Calculated properties

Q: What does GGA-PBEsol give for Pt₃NiAl₄ (R3, No. 146) (biaxially strained by +0.5% in the (0001) plane)?
A: The volume is 14.0 A^3/atom.